Q: What does DFT (r2SCAN) give for the (0001) surface of Li2Ac3Rh7 (R-3m)?
A: The surface formation energy is 1.1 J/m².

Q: What does DFT (r2SCAN) give for Na3VO4 (Pmn21)?
A: The volume per atom is 15 Å³/atom.

Q: What does Quantum ESPRESSO (PBE) give for 4H-Al$_{3}$GaN$_{4}$ with a thickness of 4 µm and a doping density of 2 × 10^15 cm^-3?
A: The V$_{BR}$ is 1550 V, the peak breakdown field is 3.96 MV/cm, the log10 tunneling leakage at breakdown is -4.69 A/cm², the field at which the electron ionization coefficient α equals 10⁴ cm⁻¹ is 5.72 MV/cm and the drift velocity of electrons at breakdown is 0.732 10⁷ cm/s.

Q: What does r2SCAN+rVV10 give for CuThNSe (R-3m)?
A: The mass density is 8.82 g/cm³, the E$_{compound}$ − E$_{competing}$ phases is 39 meV per atom and the cohesive energy of the solid is 5.93 eV per atom.

Q: What does DFT (r2SCAN) give for Na3AgS2 (Ibam)?
A: The formation enthalpy is -1.0 eV per atom.

Task: estimate the r2SCAN+rVV10 result for AgAlGeSe$_{4}$ (I-4).
Answer: mass density 4.88 g/cm³, E$_{compound}$ − E$_{competing}$ phases 3 meV per atom and cohesive energy of the solid 3.64 eV per atom

Q: What does DFT (r2SCAN) give for Cu$_{2}$ZrCl$_{6}$ (C2)?
A: The formation enthalpy is -1.4 eV per atom.

Q: What does DFT (r2SCAN) give for MgSnO$_{3}$ (Pnma)?
A: The formation enthalpy is -2.2 eV per atom.